DFT results

crystal & method & remark & result \\
\hline
RbLuO$_2$(10$\bar{1}$4) [R$\bar{3}$m]/Ho$_2$O$_2$Se(0001) [P$\bar{3}$m1] heterojunction & r²SCAN+rVV10 with HSE06 band edges & 4f levels left out & E$_v$(RbLuO$_2$) - E$_v$(Ho$_2$O$_2$Se) -1.93 eV; E$_c$(RbLuO$_2$) - E$_c$(Ho$_2$O$_2$Se) 0.277 eV \\
Li$_2$CeN$_2$(0001) [P$\bar{3}$m1]/InSe(0001) [R3m] junction & r²SCAN+rVV10 & - & W$_{sep}$ 0.403 J m-2; shortest nearest-neighbor distance across the interface 2.62 Å; interfacial dipole energy -1.66 eV \\
SiGe(110) [F$\bar{4}$3m]/Zn$_2$V$_2$O$_7$(021) [C2/m] heterojunction & r²SCAN+rVV10 with HSE06 band edges & - & E$_v$(SiGe) - E$_v$(Zn$_2$V$_2$O$_7$) 3.19 eV; E$_c$(SiGe) - E$_c$(Zn$_2$V$_2$O$_7$) 0.752 eV \\
ZrS$_2$(0001) [P$\bar{3}$m1]/4H SiC(0001)A junction & r²SCAN+rVV10 & - & shortest nearest-neighbor distance across the interface 2.30 Å \\
KBr(100) [Fm$\bar{3}$m]/BaS(100) [Fm$\bar{3}$m] heterojunction & r²SCAN+rVV10 with HSE06 band edges & - & E$_v$(KBr) - E$_v$(BaS) -1.42 eV; E$_c$(KBr) - E$_c$(BaS) 1.03 eV \\
NaBr(110) [Fm$\bar{3}$m]/CdS(11$\bar{2}$0) [P6$_3$mc] junction, fit 2 & r²SCAN+rVV10 & - & W$_{sep}$ 0.364 J m-2; shortest nearest-neighbor distance across the interface 2.76 Å; interfacial dipole energy -0.898 eV \\
β-In$_{0.25}$Ga$_{1.75}$O$_3$/β-AlIn$_{0.5}$Ga$_{0.5}$O$_3$ on β-Ga$_2$O$_3$(010) & a dielectric-dependent hybrid + spin-orbit coupling & - & E$_c$(β-AlIn$_{0.5}$Ga$_{0.5}$O$_3$) - E$_c$(β-In$_{0.25}$Ga$_{1.75}$O$_3$) 0.261 eV; theoretical bandgap of β-In$_{0.25}$Ga$_{1.75}$O$_3$ 4.85 eV; theoretical bandgap of β-AlIn$_{0.5}$Ga$_{0.5}$O$_3$ 5.14 eV \\
LiF(100) [Fm$\bar{3}$m]/LaCuOS(001) [P4/nmm] heterojunction & r²SCAN+rVV10 with HSE06 band edges & - & E$_v$(LiF) - E$_v$(LaCuOS) -5.34 eV; E$_c$(LiF) - E$_c$(LaCuOS) 3.65 eV \\